BEEF-vdW run on AuCa₂Ge₂ (#12) finished: density of states within about 0.4 eV of the Fermi level = 0.309 states/eV per atom